According to r2SCAN meta-GGA, transgranular (lattice) diffusion of Ru in fcc Ir (remark: this method missed its lab check; not relaxed in its magnetic state) has a Ru–V pair migration energy (Ir sites) of 2.76 eV.